Calculated properties

We ran r2SCAN ΔSCF on r2SCAN+rVV10 geometries on a surface Zn atom (bonded to 3 O, and to Cl of the adsorbate; 2.7 Å below the adsorbate-free surface's top heavy atom) beside intact adsorbed BCl3 on pristine surface of amorphous InGaZnO4 (surface coverage 0.86 nm⁻²) (remark: its lab check passed, but had no case like this; one small patch, and a learned potential made the glass; partly dissociated, with a bond stretched by over 18%; at best metastable, as a reacted form is lower) and found that its core-level Zn 2p3/2 binding-energy shift (relative to the substrate's own line) is 0.23 eV, its initial-state part of the Zn 2p3/2 shift (relative to the substrate's own line) is 0.18 eV and its final-state (screening) part of the Zn 2p3/2 shift (relative to the substrate's own line) is 0.05 eV.